Computed values

* siderite (CFeO3) (R-3c): rVV10, under hydrostatic pressure B_0 112 GPa [measured: bulk modulus 117 GPa]
* Al2Ce (Fd-3m): PBE+D3 B_0 78 GPa [measured: bulk modulus 69 GPa]